DFT results

Within DFT (r2SCAN), RuMgO4 (space group Pnc2) (at T = 300 K) is found to have a lattice thermal conductivity (a) of 7.3 W/(m K), a lattice thermal conductivity (b) of 9.2 W/(m K) and a lattice thermal conductivity (c) of 12 W/(m K).
HfCrCuS4 (space group Imma) (at T = 300 K) was studied in DFT (r2SCAN), where its lattice thermal conductivity equals 7.0 W/(m K), its isotopically pure lattice thermal conductivity equals 7.0 W/(m K), its lattice thermal conductivity in 100 nm grains equals 3.3 W/(m K), its lattice thermal diffusivity equals 3.5 mm²/s, its isochoric heat capacity equals 1.99 MJ/(m³ K) and its heat capacity weighted anharmonic linewidth percent of frequency equals 1.8.